Calculations on gaseous Rh(Me-amd)2 (name: bis(N,N'-dimethylacetamidinato)rhodium) with binary-encounter-Bethe (BEB) theory on Hartree-Fock orbitals with an ωB97M-V threshold (remark: not checked against measurements; Hartree-Fock's electronic state may differ from DFT's) yield a total ionization cross section at an incident electron energy of 8 eV of 0.390 Å², a total ionization cross section at an incident electron energy of 10 eV of 1.32 Å², a total ionization cross section at an incident electron energy of 12 eV of 2.68 Å², a total ionization cross section at an incident electron energy of 15 eV of 5.47 Å², a total ionization cross section at an incident electron energy of 20 eV of 12.4 Å² and a total ionization cross section at an incident electron energy of 30 eV of 22.9 Å².

Calculations on gaseous ZnEt2(NCMe) (name: (acetonitrile)diethylzinc) with binary-encounter-Bethe (BEB) theory on Hartree-Fock orbitals with an ωB97M-V threshold (remark: not checked against measurements) yield a total ionization cross section at an incident electron energy of 8 eV of 0.0248 Å², a total ionization cross section at an incident electron energy of 10 eV of 0.497 Å², a total ionization cross section at an incident electron energy of 12 eV of 1.18 Å², a total ionization cross section at an incident electron energy of 15 eV of 3.13 Å², a total ionization cross section at an incident electron energy of 20 eV of 7.47 Å² and a total ionization cross section at an incident electron energy of 30 eV of 14.0 Å².

With binary-encounter-Bethe (BEB) theory on Hartree-Fock orbitals with an ωB97M-V threshold, we obtain for gaseous ZrH3 (name: zirconium trihydride) (remark: not checked against measurements; Hartree-Fock's electronic state may differ from DFT's) a total ionization cross section at an incident electron energy of 8 eV of 0.0457 Å², a total ionization cross section at an incident electron energy of 10 eV of 0.318 Å², a total ionization cross section at an incident electron energy of 12 eV of 0.809 Å², a total ionization cross section at an incident electron energy of 15 eV of 2.24 Å², a total ionization cross section at an incident electron energy of 20 eV of 4.05 Å² and a total ionization cross section at an incident electron energy of 30 eV of 5.87 Å².

With binary-encounter-Bethe (BEB) theory on Hartree-Fock orbitals with an ωB97M-V threshold, we obtain for gaseous Ni(iPr-amd) (name: (N,N'-diisopropylacetamidinato)nickel) (remark: not checked against measurements; Hartree-Fock's electronic state may differ from DFT's) a total ionization cross section at an incident electron energy of 8 eV of 0.203 Å², a total ionization cross section at an incident electron energy of 10 eV of 0.634 Å², a total ionization cross section at an incident electron energy of 12 eV of 1.30 Å², a total ionization cross section at an incident electron energy of 15 eV of 3.37 Å², a total ionization cross section at an incident electron energy of 20 eV of 8.85 Å² and a total ionization cross section at an incident electron energy of 30 eV of 17.3 Å².